Simulation summary

[DFT-HSE06] Hf2SnS3Se3, sheet (remark: doubtful: it includes the strain energy of another functional's geometry): alloy formation energy referenced to the corresponding SnSSe and HfSSe sheets = 53.38 meV per atom
[DFT-HSE06] HfSn2S3Se3, sheet (remark: doubtful: it includes the strain energy of another functional's geometry): alloy formation energy referenced to the corresponding SnSSe and HfSSe sheets = 15.77 meV per atom